First-principles data

- SrAl4 in Fmmm: PET-OMAD-S (machine-learned potential) bulk modulus K 52 GPa
- zinc blende ZnSe, uniaxial strain ∥ [111]: -1%: DFT-PBEsol Voigt–Reuss–Hill shear modulus 28.71 GPa, isotropic Young's modulus in the Voigt–Reuss–Hill (VRH) scheme 75.43 GPa, strain energy per atom 0.848 meV/atom, polycrystalline Poisson's ratio ν (Hill average) 0.314, longitudinal acoustic velocity (polycrystalline average) 4.424 km s⁻¹ [expt.: unstrained ZnSe (F-43m): shear modulus = 29.1 GPa, Young's modulus = 67.2 GPa (polycrystal, 298 K, chemical vapour deposited), longitudinal speed of sound = 4.27 km/s (298 K); unstrained ZnSe (sphalerite, F-43m): Poisson's ratio = 0.28 (CVD material)]